Within HSE06, Ti on Si's site in 3C-SiC (space group F-43m) (neutral) (remark: from a small supercell, whose images affect the defect strongly) is found to have a distance from Ti to C (the 4 nearest C) of 1.99 Å and a stretching force constant between Ti and C (the 4 nearest C) of 12.5 eV/Å².